DFT results

Calculations on a C atom (bonded to 3 H and Zn, and to Hf of the surface) of intact adsorbed ZnMe2 on hydroxylated monoclinic HfO2(-111), with 2.3 terminal OH and 2.3 bridging OH per nm² (coverage 0.76 per nm²) with PBEsol ΔSCF on r2SCAN+rVV10 geometries (remark: its lab check passed, but had no case like this) yield a C 1s core-level binding energy (CLBE, from the surface's pre-adsorption vacuum level, aligned to one measured peak) of 288.80 eV.